DFT-PBEsol run on D022 vanadium trialuminide (I4/mmm), Ta at the vanadium position, x_Ta = 11.1% finished: density of states within about 0.4 eV of the Fermi level = 0.279 states/eV per atom
DFT-PBEsol run on rhombohedral HfTiCO (R3m), Sn at the Ti position, site fraction 1/7 finished: density of states within about 0.4 eV of the Fermi level = 0.327 states/eV per atom